First-principles data

Calculations on O6 Rh1 Ru1 Sn1 (#102) with r2SCAN meta-GGA yield a Rh-4d N(EF) per eV per Rh atom of 0.68, a Sn-5s N(EF) per eV per Sn atom of 0.006, a Sn-5p N(EF) per eV per Sn atom of 0.021, a Ru-4d N(EF) per eV per Ru atom of 0.62 and an O-2p N(EF) per eV per O atom of 0.15. With r2SCAN meta-GGA, we obtain for Mo3Rh6Pt (P21/m) a Mo-4d N(EF) per eV per Mo atom of 0.79, a Rh-4d N(EF) per eV per Rh atom of 0.78 and a Pt-5d N(EF) per eV per Pt atom of 0.68. With r2SCAN meta-GGA, we obtain for Ti5AuGa4 (P4/mmm) a Ti-3d N(EF) per eV per Ti atom of 1.00, an Au-5d N(EF) per eV per Au atom of 0.12, a Ga-4s N(EF) per eV per Ga atom of 0.012 and a Ga-4p N(EF) per eV per Ga atom of 0.13. With r2SCAN meta-GGA, we obtain for Ag6 Ba1 Ca5 (#65) a Ba-5d N(EF) per eV per Ba atom of 1.39, a Ca-3d N(EF) per eV per Ca atom of 0.74 and an Ag-4d N(EF) per eV per Ag atom of 0.033. Calculations on Rh1 Y1 Zn11 (#12) with r2SCAN meta-GGA yield an Y-4d N(EF) per eV per Y atom of 0.97, a Rh-4d N(EF) per eV per Rh atom of 0.57 and a Zn-3d N(EF) per eV per Zn atom of 0.009. With r2SCAN meta-GGA, we obtain for MgPt6Al8 (R-3) a Pt-5d N(EF) per eV per Pt atom of 0.11 and an Al-3p N(EF) per eV per Al atom of 0.20. Calculations on Ba1 In3 Mg1 (#107) with r2SCAN meta-GGA yield a Ba-5d N(EF) per eV per Ba atom of 0.41, an In-5s N(EF) per eV per In atom of 0.052 and an In-5p N(EF) per eV per In atom of 0.39. With r2SCAN meta-GGA, we obtain for In1 Mg2 Y1 (#123) an Y-4d N(EF) per eV per Y atom of 1.01, an In-5s N(EF) per eV per In atom of 0.010 and an In-5p N(EF) per eV per In atom of 0.57. Calculations on Ba8Sr2Ga (C2/m) with r2SCAN meta-GGA yield a Ba-5d N(EF) per eV per Ba atom of 0.75, a Sr-4d N(EF) per eV per Sr atom of 0.61, a Ga-4s N(EF) per eV per Ga atom of 0.017 and a Ga-4p N(EF) per eV per Ga atom of 0.50. Calculations on Sn1 Ta3 Te6 (#193) with r2SCAN+rVV10 yield a Sn-5s N(EF) per eV per Sn atom of 0.015, a Sn-5p N(EF) per eV per Sn atom of 0.14, a Ta-5d N(EF) per eV per Ta atom of 0.96, a Te-5s N(EF) per eV per Te atom of 0.009 and a Te-5p N(EF) per eV per Te atom of 0.090. With r2SCAN meta-GGA, we obtain for Ga1 Ni2 Ta2 (#65) a Ta-5d N(EF) per eV per Ta atom of 0.74, a Ni-3d N(EF) per eV per Ni atom of 0.41, a Ga-4s N(EF) per eV per Ga atom of 0.055 and a Ga-4p N(EF) per eV per Ga atom of 0.21. Calculations on Ca2Pt3AgGa4 (P-4m2) with r2SCAN meta-GGA yield a Ca-3d N(EF) per eV per Ca atom of 0.46, a Pt-5d N(EF) per eV per Pt atom of 0.32, an Ag-4d N(EF) per eV per Ag atom of 0.084, a Ga-4s N(EF) per eV per Ga atom of 0.069 and a Ga-4p N(EF) per eV per Ga atom of 0.57. With r2SCAN meta-GGA, we obtain for Cu1 Pd2 S4 (#227) a Cu-3d N(EF) per eV per Cu atom of 0.20, a Pd-4d N(EF) per eV per Pd atom of 0.72 and a S-3p N(EF) per eV per S atom of 0.51. Calculations on Ba2Au5Ga3 (Ibam) with r2SCAN meta-GGA yield a Ba-5d N(EF) per eV per Ba atom of 0.62, an Au-5d N(EF) per eV per Au atom of 0.095, a Ga-4s N(EF) per eV per Ga atom of 0.071 and a Ga-4p N(EF) per eV per Ga atom of 0.77. With r2SCAN meta-GGA, we obtain for V2Cr8Fe (C2/m) a V-3d N(EF) per eV per V atom of 0.54, a Cr-3d N(EF) per eV per Cr atom of 0.29 and a Fe-3d N(EF) per eV per Fe atom of 0.80. Calculations on Au1 Ca1 Ga2 Pd1 (#119) with r2SCAN meta-GGA yield a Ca-3d N(EF) per eV per Ca atom of 0.34, a Pd-4d N(EF) per eV per Pd atom of 0.24, an Au-5d N(EF) per eV per Au atom of 0.11, a Ga-4s N(EF) per eV per Ga atom of 0.062 and a Ga-4p N(EF) per eV per Ga atom of 0.48. Calculations on Ba3 Cu1 Pd1 (#11) with r2SCAN meta-GGA yield a Ba-5d N(EF) per eV per Ba atom of 0.74, a Pd-4d N(EF) per eV per Pd atom of 0.082 and a Cu-3d N(EF) per eV per Cu atom of 0.047. Calculations on I6 Pu1 Sn2 (#12) with r2SCAN+rVV10 yield a Pu-6d N(EF) per eV per Pu atom of 0.022, a Pu-5f N(EF) per eV per Pu atom of 1.10, a Sn-5s N(EF) per eV per Sn atom of 0.00, a Sn-5p N(EF) per eV per Sn atom of 0.028 and an I-5p N(EF) per eV per I atom of 0.005. Calculations on La2Rh3Au4 (Fmmm) with r2SCAN meta-GGA yield a La-5d N(EF) per eV per La atom of 0.39, a La-4f N(EF) per eV per La atom of 0.054, a Rh-4d N(EF) per eV per Rh atom of 1.04 and an Au-5d N(EF) per eV per Au atom of 0.084. Calculations on Ag2 Ba1 Mg10 (#69) with r2SCAN meta-GGA yield a Ba-5d N(EF) per eV per Ba atom of 1.78 and an Ag-4d N(EF) per eV per Ag atom of 0.048. With r2SCAN meta-GGA, we obtain for NbV3Pd12 (P4/mmm) a Nb-4d N(EF) per eV per Nb atom of 0.56, a V-3d N(EF) per eV per V atom of 1.15 and a Pd-4d N(EF) per eV per Pd atom of 0.16. With r2SCAN meta-GGA, we obtain for TiMnPt2 (Pmmm) a Ti-3d N(EF) per eV per Ti atom of 1.34, a Mn-3d N(EF) per eV per Mn atom of 0.44 and a Pt-5d N(EF) per eV per Pt atom of 0.25. With r2SCAN+rVV10, we obtain for In1 S5 Sr2 Te1 (#36) a Sr-4d N(EF) per eV per Sr atom of 0.012, an In-5s N(EF) per eV per In atom of 0.002, an In-5p N(EF) per eV per In atom of 0.004, a Te-5s N(EF) per eV per Te atom of 0.005, a Te-5p N(EF) per eV per Te atom of 0.21 and a S-3p N(EF) per eV per S atom of 0.030. Calculations on Co1 Ir6 V1 (#123) with r2SCAN meta-GGA yield a V-3d N(EF) per eV per V atom of 0.79, a Co-3d N(EF) per eV per Co atom of 1.25 and an Ir-5d N(EF) per eV per Ir atom of 0.62.